| formula | system | method | remark | Maxwellian electron-impact ionization rate coefficient at T<sub>e</sub> = 2 eV [m³/s] | Maxwellian electron-impact ionization rate coefficient at T<sub>e</sub> = 3 eV [m³/s] | Maxwellian electron-impact ionization rate coefficient at T<sub>e</sub> = 5 eV [m³/s] | Maxwellian electron-impact ionization rate coefficient at T<sub>e</sub> = 10 eV [m³/s] |
|---|---|---|---|---|---|---|---|
| gaseous BMe2(OSiMe3) | name: dimethyl(trimethylsiloxy)borane | binary-encounter-Bethe (BEB) theory on Hartree-Fock orbitals with an ωB97M-V threshold | not checked against measurements | 2.7e-16 | 2.7e-15 | 2.1e-14 | 1.3e-13 |
| gaseous RuMe2 | name: dimethylruthenium | binary-encounter-Bethe (BEB) theory on Hartree-Fock orbitals with an ωB97M-V threshold | not checked against measurements; Hartree-Fock's electronic state may differ from DFT's | 6.2e-16 | 3.9e-15 | 2.1e-14 | 9.6e-14 |
| gaseous PMe2Ph | name: dimethyl(phenyl)phosphine | binary-encounter-Bethe (BEB) theory on Hartree-Fock orbitals with an ωB97M-V threshold | not checked against measurements | 9.2e-16 | 5.9e-15 | 3.3e-14 | 1.6e-13 |
| gaseous SiMe(CF3) | name: methyl(trifluoromethyl)silicon | binary-encounter-Bethe (BEB) theory on Hartree-Fock orbitals with an ωB97M-V threshold | not checked against measurements | 2.5e-16 | 1.8e-15 | 1.1e-14 | 5.9e-14 |
| gaseous Te(tBu) | name: (tert-butyl)tellurium | binary-encounter-Bethe (BEB) theory on Hartree-Fock orbitals with an ωB97M-V threshold | not checked against measurements | 9.2e-16 | 5.5e-15 | 2.9e-14 | 1.3e-13 |
| gaseous aniline | - | binary-encounter-Bethe (BEB) theory on Hartree-Fock orbitals with an ωB97M-V threshold | not checked against measurements | 7.4e-16 | 4.4e-15 | 2.3e-14 | 1.1e-13 |
| gaseous SnCl2I2 | name: dichlorodiiodotin | binary-encounter-Bethe (BEB) theory on Hartree-Fock orbitals with an ωB97M-V threshold | not checked against measurements | 5.4e-16 | 4.7e-15 | 3e-14 | 1.5e-13 |
| gaseous BH(PH3) | name: hydrido(phosphine)boron | binary-encounter-Bethe (BEB) theory on Hartree-Fock orbitals with an ωB97M-V threshold | not checked against measurements | 7.4e-16 | 3.7e-15 | 1.7e-14 | 6.6e-14 |
| gaseous TeCl(NH2) | name: amidochlorotellurium | binary-encounter-Bethe (BEB) theory on Hartree-Fock orbitals with an ωB97M-V threshold | not checked against measurements | 5.4e-16 | 3.5e-15 | 1.9e-14 | 8.5e-14 |
| gaseous In(allyl)Me | name: (allyl)(methyl)indium | binary-encounter-Bethe (BEB) theory on Hartree-Fock orbitals with an ωB97M-V threshold | not checked against measurements | 1.1e-15 | 5.9e-15 | 2.8e-14 | 1.2e-13 |
| gaseous SiCl2BrI | name: bromodichloroiodosilane | binary-encounter-Bethe (BEB) theory on Hartree-Fock orbitals with an ωB97M-V threshold | not checked against measurements | 4.9e-16 | 4.1e-15 | 2.6e-14 | 1.3e-13 |
| gaseous NH2Br | name: bromoamine | binary-encounter-Bethe (BEB) theory on Hartree-Fock orbitals with an ωB97M-V threshold | not checked against measurements | 2e-16 | 1.6e-15 | 9.9e-15 | 4.9e-14 |